Computed values

| Formula | Symmetry | Case | Functional | Remark | Result |
|---|---|---|---|---|---|
| monoclinic HfO2 | P21/c | F on O's site next to Nb on Hf's site, charge 0, spin 1, on the O site with 3 Hf at a mean 2.08 Å, about C1 symmetry, nucleus: Hf with 7 O at 2.04 to 2.26 Å, 3.33 Å from the atom with the most spin | DD-PBE0 on HSE06 geometries | - | spin density integrated over the atom's Voronoi cell 0.010 electrons |
| 4H-SiC | P6_3mc | Rh_{i} center, 4H polytype, charge +2, spin 1/2, about Cs symmetry, nucleus: Si with 4 C at 1.85 to 1.94 Å, 2.65 Å from the atom with the most spin | PBEsol on HSE06 geometries | - | spin density integrated over the atom's Voronoi cell 0.007 electrons |
| diamond cubic Si | Fd-3m | S on Si's site next to S on Si's site, charge +1, spin 1/2, about D3d symmetry, nucleus: Si with 4 Si at 2.35 to 2.37 Å, 5.91 Å from the atom with the most spin, mean of 12 alike | HSE06 | probably depends on the cell's size; sensitive to the k-mesh | spin density integrated over the atom's Voronoi cell 0.006 electrons; atomic s spin population ρs (PAW sphere) 0.001 electrons; atomic p spin population ρp (PAW sphere) 0.001 electrons |